The 18 Zn atoms in a-InGaZnO (In:Ga:Zn = 1:2:1) (non-defective cell, melt-quench realization 6) was studied in r2SCAN meta-GGA (remark: not checked against measurements; a learned potential made the glass), where its initial-state ΔBE(Zn 1s), avg. of the 13 atoms bonded to 4 O vs. avg. of all Zn equals 0.05 eV and its initial-state ΔBE(Zn 1s), avg. of the 5 atoms bonded to 5 O vs. avg. of all Zn equals -0.13 eV.

Within r2SCAN meta-GGA, the 24 Zn atoms in amorphous In-Ga-Zn oxide (In:Ga:Zn = 5:1:3) (defect-free, quenched sample 5) (remark: not checked against measurements; a learned potential made the glass) is found to have an initial-state ΔBE(Zn 1s), avg. of the 17 atoms bonded to 4 O vs. avg. of all Zn of 0.08 eV and an initial-state ΔBE(Zn 1s), avg. of the 7 atoms bonded to 5 O vs. avg. of all Zn of -0.18 eV.